DFT results

formula, symmetry, case, theory, result
TiAg5, P4/mmm, -, DFT-r2SCAN, cell length a 2.890 Å; lattice parameter c 12.31 Å; density 9.482 g/cc; mean nearest-neighbor separation 2.887 Å; average distance d_avg from Ti to the 12 nearest atoms 2.886 Å
Mg3Zn3S4Te2, P3m1, "arsenic replacing sulfur (site 2 of 4), on 1 of 12 sublattice sites", DFT-r2SCAN, cell length a 4.035 Å; lattice parameter c 20.61 Å; average distance from the dopant site to its 4 nearest neighbors 2.426 Å; change in average atomic volume 0.204 %
α-PbO2-type germanium(IV) oxide, Pbcn, "bismuth replacing germanium, on 1 of 8 sublattice sites", DFT-r2SCAN, cell length a 4.428 Å; unit-cell parameter b 5.429 Å; lattice parameter c 4.897 Å; average distance from the dopant site to its 6 nearest neighbors 2.153 Å; change in average atomic volume 7.463 %
Al6P5As, C222, "mercury replacing aluminum (next to 1 As and 3 P), on 1 of 24 sublattice sites", DFT-r2SCAN, cell length a 5.539 Å; unit-cell parameter b 16.56 Å; lattice parameter c 5.518 Å; average distance from the dopant site to its 4 nearest neighbors 2.543 Å; change in average atomic volume 0.805 %
BaRh2In9, P6/mmm, "Cd substituting for In (10-fold site), 1 in 18", DFT-r2SCAN, cell length a 8.891 Å; lattice parameter c 4.292 Å; average distance from the dopant site to its 10 nearest neighbors 3.143 Å; change in average atomic volume -0.363 %
Fe2Pt2PdNi3, C2/m, -, DFT-PBEsol, cell length a 7.454 Å; unit-cell parameter b 7.212 Å; lattice parameter c 5.269 Å; density 12.95 g/cc; mean nearest-neighbor separation 2.593 Å; average distance d_avg from Ni to the 12 nearest atoms 2.611 Å
Rb2Cd2SSe2, C2/m, -, DFT-r2SCAN, cell length a 14.38 Å; unit-cell parameter b 4.375 Å; lattice parameter c 8.368 Å
ZnSb2, P43212, -, DFT-HSE06, cell length a 5.961 Å; lattice parameter c 21.28 Å; density 5.427 g/cc; mean nearest-neighbor separation 2.659 Å; shortest nearest-neighbor distance 2.658 Å
YScGe2O7, C2, -, DFT-HSE06, cell length a 6.794 Å; unit-cell parameter b 8.860 Å; lattice parameter c 4.896 Å
Cr3Mo3Ge2, R32, -, DFT-r2SCAN, cell length a 6.735 Å; lattice parameter c 8.223 Å; density 9.085 g/cc; mean nearest-neighbor separation 2.435 Å; average distance d_avg from Mo to the 14 nearest atoms 2.768 Å
FeCo2Ni, P4/mmm, "gallium replacing iron, on 1 of 8 sublattice sites", DFT-PBEsol, cell length a 3.475 Å; lattice parameter c 3.514 Å; average distance from the dopant site to its 12 nearest neighbors 2.493 Å; change in average atomic volume 0.372 %
M-type gadolinium orthotantalate, C2/c, "copper replacing tantalum, on 1 of 4 sublattice sites", DFT-PBEsol, cell length a 6.900 Å; unit-cell parameter b 10.97 Å; lattice parameter c 5.004 Å; average distance from the dopant site to its 4 nearest neighbors 1.907 Å; change in average atomic volume -1.390 %
Sr3Zr2RuO9, P4/mmm, "calcium replacing strontium (site 1 of 2), on 1 of 6 sublattice sites", DFT-r2SCAN, cell length a 4.077 Å; lattice parameter c 12.21 Å; average distance from the dopant site to its 12 nearest neighbors 2.884 Å; change in average atomic volume -0.461 %
CdGa2Se2Te2, C2, -, DFT-r2SCAN, cell length a 8.396 Å; unit-cell parameter b 11.26 Å; lattice parameter c 5.983 Å
TaNb4Se2S2, C2/m, "phosphorus replacing sulfur, on 1 of 6 sublattice sites", DFT-r2SCAN, cell length a 13.73 Å; unit-cell parameter b 3.391 Å; lattice parameter c 9.553 Å; average distance from the dopant site to its 6 nearest neighbors 2.563 Å; change in average atomic volume 0.269 %
hafnium trisulphide, P21/m, "tellurium replacing hafnium, x_Te = 25%", HSE06+D3, cell length a 5.148 Å; unit-cell parameter b 3.653 Å; lattice parameter c 9.156 Å; change in average atomic volume 3.824 %